Simulation summary

| Crystal | Symmetry | System | Theory | Result |
|---|---|---|---|---|
| Zn4SbPN6 | Cm | - | GGA-PBEsol | average high-frequency dielectric constant 6.572; direction-averaged n(0) 2.563 |
| VPtGa | I4mm | (110) surface, 5.9 Å film | HSE | DOS within ~0.2 eV of E_F 0.408 states/eV per atom |